When trigonal LaScNi2Sn2(10-10) surface [P-3m1, #164] (film 15.3 angstroms in thickness) is calculated with r2SCAN meta-GGA, the mean NN distance is 2.707 Å, the film thickness (nucleus to nucleus) is 14.34 Å and the shortest interatomic distance is 2.471 Å.
We ran DFT (PBEsol) on tetragonal Ta2NbMo5(100) surface [I4/mmm, #139] (film 4.5 angstroms in thickness) and found that its work function is 4.54 eV.
We ran r2SCAN meta-GGA on monoclinic IrBiSe(001) surface [P2_1/c, #14] (film 9.5 angstroms in thickness) and found that its mean NN distance is 2.501 Å, its film thickness (nucleus to nucleus) is 7.925 Å and its shortest interatomic distance is 2.362 Å.
When a neutral vacancy on the Pt sublattice (V_Pt) (next to 2 Ge and 10 Pt) in monoclinic Pt5Ge [C2/m, #12] (supercell size: 36 atoms, chemical potential limit: Pt-rich) is calculated with MACE-MPA-0 (machine-learned potential), the E_form is 0.73 eV.
We ran r2SCAN+rVV10 on neutral interstitial Rb (Rb_i) in tetragonal Rb3NiF7 [P4/mbm, #127] (44-atom simulation cell) and found that its computed largest gap near E_F is 1.162 eV and its computed energy gap between occupied and unoccupied states is 0.000 eV.
When rhombohedral Ag2ZrCl6(10-11) surface [R-3, #148] (film 10.9 angstroms in thickness) is calculated with DFT (PBEsol), the E_vac − E_CBM is 4.44 eV.
We ran SevenNet-l3i5 (machine-learned potential) on trigonal Nb12Ga6BC5 [P-31m, #162] and found that its bulk modulus B_0 is 171 GPa.
We ran r2SCAN meta-GGA on tetragonal YCo4Sn6 [I-42m, #121] and found that its atomic volume is 18.8 Å3/atom.
When a neutral Co antisite on the Cr site (Co_Cr) in cubic InCr4CoSe8 [F-43m, #216] (28-atom simulation cell) is calculated with DFT (PBEsol), the near-Fermi-level density of states (DOS, window half-width ≈ 0.4 eV) is 0.455 states/eV per atom, the spin polarization P close to the Fermi level is 70.94 %, the net spin magnetization integrated over the cell is 16.8 μ_B and the largest atomic spin magnetic moment is 2.914 μ_B.
We ran HSE06 hybrid DFT on tetragonal NaMg2AlS4(100) surface [I-42m, #121] (film 6.0 angstroms in thickness) and found that its mean NN distance is 2.356 Å, its film thickness (nucleus to nucleus) is 5.475 Å and its shortest interatomic distance is 2.195 Å.
When Hf substituting for Sc (site 2 of 3) in Sc8C5 [C2/m] (1 in 16) is calculated with DFT (PBEsol), the substitution energy E_sub is -0.30 eV.
When monoclinic Tl3SbAs2Te6 [C2/m, #12] is calculated with Hartree-Fock (remark: doubtful: it includes the strain energy of another functional's geometry), the ΔE_mix vs. R-3m TlAsTe2 and R-3m TlSbTe2 is 4.900 meV/atom.